Compound & Symmetry & Case & Method & Remark & Result \\
\hline
AlCl(ads) on IrAl(110), mixed Al–Ir termination & - & slab area 1.02 × 10⁻¹⁴ cm² per cell & rev-vdW-DF2 & not checked against measurements; the surface itself rearranges; a forced packing, past saturation & mean adsorption energy per adsorbate at 10.8 per nm² (negative values mean binding) -2.38 eV \\
HCl on an initially clean (100) surface of TiC & - & coverage 0.82 per nm², reacted: split into Cl (on Ti) and H (on C), 1 Cl-H bond opened & r2SCAN+rVV10 & - & Bader charge of the adsorbate, summed over its original atoms -0.73 e; ΔWF on adsorption -0.29 eV \\
bare Cu(111) & - & ordered monolayer of the thiol C18H38S (R-SH → RS* + ½ H2, R = octadecyl) & rev-vdW-DF2 & not checked against measurements; without the metal adatoms that real thiolates bind; a small difference, which magnifies errors & ΔE per added molecule (3.64 → 4.55 molecules/nm², ΔE < 0 favorable) -2.5 eV; ΔE per added molecule (4.55 → 5.21 molecules/nm², ΔE < 0 favorable) -2.6 eV \\
the gas-phase reaction ZrEt4 + H2S → ZrEt3(SH) + C2H6 & - & - & r2SCAN-D4//PBE0-D3(BJ) & not checked against measurements & reaction enthalpy change, ΔH_rxn (298 K) -160.5 kJ mol⁻¹ \\
W (110), bare & - & inhibitor layer of benzenethiol (bound by PhSH → C6H5* + S* + ½ H2), 1.48 nm² of surface per supercell & RPBE//r2SCAN+rVV10 & r2SCAN+rVV10 missed its lab check on layers' densities and losses; the first product reacted further; this form may be reached only by further steps & saturated surface coverage, with filling stopped when sites run out or the energy gain per further molecule is more than 2.0 eV below that of the first 2.0 molecules per nm² \\
Mo (110), bare & - & pentanenitrile adsorbed, 1.12 nm² of surface per supercell & transition-state theory on r2SCAN+rVV10 & - & Arrhenius activation energy for molecular desorption (250 °C) 3.74 eV; log₁₀ of the Arrhenius prefactor for desorption of the intact molecule, in s⁻¹, at 250 °C 18.8; log10 of the molecular desorption rate constant in s⁻¹ at 150 °C -25.8; log10 of the molecular desorption rate constant in s⁻¹ at 250 °C -17.3; log10 of the molecular desorption rate constant in s⁻¹ at 350 °C -11.5; log10 of the molecular desorption rate constant in s⁻¹ at 450 °C -7.4 \\
the reaction Ru(acac)2(CO)2* → Ru(CH3C(O)CC(CH3)O)(acac)(CO)2* + H* on Ru/Si-terminated CsCl-type RuSi(110) & - & acac: acetylacetonate & optB88-vdW//rev-vdW-DF2 & this method puts whole depositions too far uphill & ΔE_rxn (species adsorbed separately) -0.71 eV \\
monoclinic hafnium oxide & P21/c & Ti_i, charge -1, spin 1/2, about C1 symmetry, nucleus: Ti with 6 O at 2.05 to 2.64 Å and 3 Hf at 2.51 to 2.79 Å, part of the defect and with the most spin & DD-PBE0 on HSE06 geometries & not checked against measurements & CQ(⁴⁷Ti) 60.2 MHz \\